{"compound": "ordered Sn1.5Ge0.5C", "space_group": "I-4m2", "system": "neutral Sn vacancy (V_Sn) (2-fold site), 30-atom cell", "method": "r²SCAN", "N(E) within ~0.4 eV of EF [states/eV per atom]": 0.214}
{"compound": "CoNiAl2", "space_group": "Cmcm", "system": "(001) surface, 8.2 Å film", "method": "MACE-MPA-0 (machine-learned potential)", "surface formation energy [J m-2]": 1.8}
{"compound": "Co7AuIn4", "space_group": "P2/m", "system": "Zn substitutional on In (Zn_In) (next to 1 Au, 10 Co and 3 In), 1 in 8", "method": "r²SCAN", "N(E) within ~0.4 eV of EF [states/eV per atom]": 0.645, "spin polarization ratio near the Fermi energy [%]": -52.16, "net spin magnetization integrated over the cell [Bohr magnetons]": 22.09, "max. atomic spin moment ms [Bohr magnetons]": 2.189}
{"compound": "wilkmanite (trinickel tetraselenide)", "method": "BLYP", "N(E) within ~0.2 eV of EF [states/eV per atom]": 0.579}
{"compound": "MnFe6Co", "space_group": "Amm2", "system": "neutral Mn vacancy (V_Mn), 32-atom cell, from the pure elements", "method": "MACE-MPA-0 (machine-learned potential)", "formation energy E_f [eV]": 1.9}
{"compound": "RuPb2", "space_group": "P42/mnm", "method": "PW91", "remark": "doubtful: it includes the strain energy of another functional's geometry", "E_f [eV/atom]": 0.3}
{"compound": "ordered In0.5Ga0.5S", "space_group": "P63mc", "system": "nanosheet, 2 layers", "method": "rVV10", "remark": "doubtful", "E_vac − E_VBM [eV]": 6.4}
{"compound": "Ga3Te2Se", "system": "neutral antisite Ga on the Te sublattice (Ga_Te) (site 1 of 4) in a sheet, 36-atom cell, from the pure elements", "method": "PBE+D4", "remark": "doubtful: it includes the strain energy of another functional's geometry", "formation energy E_f [eV]": 2.2}
{"compound": "YNbO4 (yttrium niobate)", "space_group": "P2/c", "system": "(010) slab, 10.8 Å film", "method": "PW91", "E_vac − E_CBM [eV]": 3.9}
{"compound": "MgCr2O4", "space_group": "Fd-3m", "system": "neutral Cr-on-Mg antisite, 28-atom cell, from the pure elements", "method": "r²SCAN", "remark": "not the ground state", "formation energy E_f [eV]": 3.4}
{"compound": "LiHS (lithium hydrogen sulfide)", "space_group": "Pmc21", "system": "P substitutional on S (P_S) (site 1 of 2), 1 in 8", "method": "r²SCAN", "net spin magnetization integrated over the cell [Bohr magnetons]": 1, "max. atomic spin moment ms [Bohr magnetons]": 0.362}
{"compound": "bcc gold", "system": "(111) slab, 8.4 Å film", "method": "PBEsol", "work function Φ [eV]": 5.1, "expt.": "Au (fcc, Fm-3m): work function = 5.31 eV ((111) face)"}